r²SCAN on r²SCAN+rVV10 geometries predicts that a surface Hf atom (bonded to 5 F and 2 O, and to N of the adsorbate; 1.0 Å below the adsorbate-free surface's top heavy atom) beside intact adsorbed Hf(NMe2)4 on fluorinated monoclinic HfO2(-111), with 18.3 F per nm² (coverage 0.76 per nm²) (remark: the surface is metastable, as it has a lower form; a bond of the surface opens; less sure, as electrons probably drifted into a level that the hole pulls down) has a Bader charge of Hf (with the core hole, counting its charge) of 2.84 e.